Q: What does r2SCAN give for Li3VTe4 (space group P-43m) (remark: without LO-TO splitting)?
A: The highest Γ-point phonon frequency is 372 1/cm.

Task: estimate the WC result for zinc-blende indium monophosphide (space group F-43m).
Answer: calculated band gap Eg 0.45 eV
As measured, it has a band gap of 1.3 eV (300 K).

Task: estimate the PET-OMat-S (machine-learned potential) result for Cu3Au-type PtNi3 (-2% equibiaxial strain in (110)).
Answer: strain energy 11.12 meV/atom and mean in-plane stress (negative in compression) -7.414 GPa

Q: What does LDA give for K2CuI (space group Cmcm) (remark: without LO-TO splitting)?
A: The highest Γ-point phonon frequency is 237 1/cm.

Task: estimate the PBEsol result for NaMg2AlS4 (space group I-42m).
Answer: static k value 6.9

Task: estimate the PET-MAD-S 1.6+D3(BJ) (machine-learned potential) result for SrSF6 (space group C2).
Answer: Hill-averaged shear modulus GH 12.36 GPa, Hill-averaged Young's modulus 32.50 GPa, Poisson's ratio (Hill) 0.315, aggregate compressional wave velocity VP 3.683 km s⁻¹, transverse elastic wave velocity in the polycrystal 1.914 km s⁻¹ and Debye temperature from elastic constants 262.2 K

Task: estimate the SevenNet-0 (machine-learned potential) result for VNi2Al (space group Fm-3m) (remark: without LO-TO splitting).
Answer: highest Γ-point phonon frequency 287 1/cm

Q: What does LDA give for HfZr5N6 (space group P-6m2) (remark: doubtful: it includes the strain energy of another functional's geometry)?
A: The ΔEf is -2.35 eV atom⁻¹.

Q: What does HSE06 give for SrLaGe4 (space group I-4m2)?
A: The density of states within about 0.2 eV of the Fermi energy is 0.299 states/eV per atom.

Task: estimate the vdW-DF-cx result for HfZrSi2As2 (space group P4mm).
Answer: ΔEf -0.80 eV atom⁻¹

Q: What does SevenNet-0 (machine-learned potential) give for magnesium metasilicate (space group Ibam)?
A: The Debye temperature from elastic constants is 519.5 K.
When MgSiO3 (enstatite, Pbca) is measured, the Debye temperature is 719 K.

Q: What does r2SCAN give for RbTaF6 (space group Fm-3m) (+1% uniaxial strain along [111]) (remark: without LO-TO splitting)?
A: The highest Γ-point phonon frequency is 693 1/cm.